Computed values

amorphous HfO₂ bearing 6.7 OH groups per square nanometer, Hf atom (in C4H12HfN2; bonded to 2 N, and to 4 O of the surface) of the adsorbed product of the step O-H* + O-Hf(NMe2)3* → (O)2Hf(NMe2)2* + HNMe2 (earlier: Hf(NMe2)4 binds at O-H and loses NMe2 as HNMe2), adsorbate coverage of 0.84 per nm²
functional: r2SCAN ΔSCF on r2SCAN+rVV10 geometries
remark: its lab check passed, but had no case like this; one small patch, and a learned potential made the glass; the product may have lower forms; less sure for a transition metal in a compound
XPS chemical shift of Hf 4f7/2 from the substrate component: -0.28 eV
Hf 4f7/2 XPS shift due to initial-state effects, measured from the substrate's own peak: -0.42 eV
Hf 4f7/2 XPS shift due to final-state effects, measured from the substrate's own peak: 0.14 eV